Simulation summary

We ran r2SCAN meta-GGA on the intermetallic AgCuAu2Sn2 (010) surface [Cmme] (t_film = 6.6 Å) (remark: doubtful) and found that its average DOS within approximately ±0.2 eV of the Fermi level is 0.289 states/eV per atom. When the (100) surface of Mn2Pd6Ag [C2/m] (8.2 Å film) is calculated with DFT (PBEsol) (remark: not the ground state), the γ_surf is 1.92 J/m². We ran r2SCAN meta-GGA on silver-site lead (Pb(Ag)) (next to 8 Ag, 3 Mg and 1 Y) in intermetallic MgYAg6 [C2/m] (with 4.17% lead) and found that its cell length a is 9.388 Å, its lattice parameter b is 4.356 Å, its cell parameter along the c axis is 8.367 Å, its ⟨d⟩ from the doped site to its 12 NNs is 3.070 Å and its volume change per atom is 1.800 %. When VSb3Se8 [R-3m] is calculated with rVV10, the bulk elastic modulus is 35 GPa. When gallium-site aluminum (Al(Ga)) (site 1 of 2) in indium gallium arsenide In3GaAs4 [Cm] (1 out of 6) is calculated with DFT (PBEsol), the substitution energy E_sub is -0.25 eV. We ran r2SCAN meta-GGA on yttrium-site rhodium (Rh(Y)) in Y2C3N6 [P-1] (1 out of 6) and found that its cell length a is 3.662 Å, its lattice parameter b is 5.191 Å, its cell parameter along the c axis is 7.485 Å and its volume change per atom is -2.697 %. Experiment gives Hf3N4 (I-43d) a band gap of 1.8 eV (cubic Th3P4 type, nearly direct; spectroscopy combined with theory, soft X-ray spectroscopy). We ran M06-SX on Th3P4-type Hf3N4 and found that its calculated maximum bandgap in the neighbourhood of the Fermi energy is 2.289 eV and its calculated E_gap (HOMO-LUMO) is 2.289 eV. When the (010) face of iron nitride FeN2 [Pnnm] (t_film = 4.6 Å) is calculated with DFT-LDA, the electron work function is 4.91 eV. When LaCuSTe [P21/c] is calculated with r2SCAN meta-GGA, the formation enthalpy is -1.52 eV per atom. When thallium-site cadmium (Cd(Tl)) (9-fold site) in gadolinium thallium telluride GdTl9Te6 [I4/m] (1 out of 18) is calculated with HSE06 hybrid DFT (remark: doubtful: it includes the strain energy of another functional's geometry), the substitution energy E_sub is 0.68 eV. When HfVZrCrN4 [Pmm2] is calculated with r2SCAN meta-GGA, the V/N is 10.6 Å³ per atom. When PbBiAsO6 [P312] is calculated with r2SCAN meta-GGA, the cell length a is 5.282 Å, the cell parameter along the c axis is 5.375 Å, the volumetric mass density is 7.507 g/cm3, the nearest-neighbor distance averaged over all atoms is 1.964 Å and the average distance from Pb to its 6 nearest neighbors is 2.562 Å. We ran r2SCAN meta-GGA on Y4Ni3PdAs4 [Pmm2] and found that its V/N is 18.6 Å³ per atom. We ran HSE06 hybrid DFT on the (11-20) face of zirconium nickel phosphide Zr2NiP2 [P63/mmc] (t_film = 5.6 Å) and found that its electron work function is 3.96 eV. When a neutral vacant magnesium site (Va(Mg)) (next to 2 Ba, 9 Mg and 1 Zn) in intermetallic BaMg11Zn [P-1] (26-atom supercell, referenced to the pure elements) is calculated with HSE06 hybrid DFT (remark: doubtful: it includes the strain energy of another functional's geometry), the formation energy E_f is 0.91 eV. We ran WC on Na3Ba3AsSb2 [P-62m] (remark: doubtful: it includes the strain energy of another functional's geometry) and found that its formation enthalpy is -0.95 eV per atom.